Calculated properties

ZrN (100) surface, bare before adsorption, with 2.4 × 10¹⁴ Br atoms/cm² adsorbed, surface unit cell of 0.84 nm²
functional: r2SCAN+rVV10
mean Bader charge before modification of surface Zr bonded to 1 Br of the added atoms: 1.99 e
average Bader charge on surface Zr atoms with 1 added Br, after surface modification: 2.17 e
⟨d(Zr–N)⟩ of the intact back bonds before modification for surface Zr bonded to 1 of the added Br atoms: 2.268 Å
avg. Zr-N back bond length, modified surface, intact bonds, surface Zr with 1 added Br: 2.311 Å

outward migration of carbon at Ti(0001), θ_C = 1.9 nm⁻², IS: lowest subsurface minimum at depth ≤ 2.15 Å, FS: lowest on-surface minimum
functional: rev-vdW-DF2
remark: this method missed its lab check; magnetic, but relaxed without spin
overall ΔE‡ (no ZPE correction): 0.87 eV
zero-point vibrational energy (ZPVE) correction to the barrier height: -0.04 eV
kinetic prefactor (300 °C): 1e+13 s⁻¹